Simulation summary

| Compound | Space group | Functional | Remark | ΔE_mix vs. Cccm BaGa2Se2Te2 and Cccm BaGa2S2Te2 [meV/atom] |
|---|---|---|---|---|
| monoclinic Ga4Ba2Se3STe4 | Pm | HSE06 | doubtful: it includes the strain energy of another functional's geometry | 0.065 |